Compound  Symmetry  System  Functional  Remark  Result
Y6CSe3S2  C2/m  (010) surface, 11.6 Å film  BEEF-vdW  doubtful: it includes the strain energy of another functional's geometry  surface energy 0.93 J/m2
trigonal plutonium(III) oxysulfide  P-3m1  -  PBEsol+SOC  doubtful: the moment doesn't fit the electron count, so bands are partly filled on this k-mesh  largest spin moment on one atom 4.549 μB; largest orbital moment on one atom, in size 2.122 μB
tetragonal ZrSc2YSb2(100) slab  I4mm  8.3 Å slab  DFT-HSE06  -  theoretical band gap 0.00 eV
orthorhombic potassium niobium oxide  -  substitutional S on the O site (S(O)) (5-fold site), doped with 8.33% sulfur  BEEF-vdW  doubtful: the cells may differ in a second way, such as a distortion that only some of them made, so their differences needn't come from the stated change  theoretical widest gap near the Fermi level 1.961 eV; theoretical gap between filled and empty levels 1.961 eV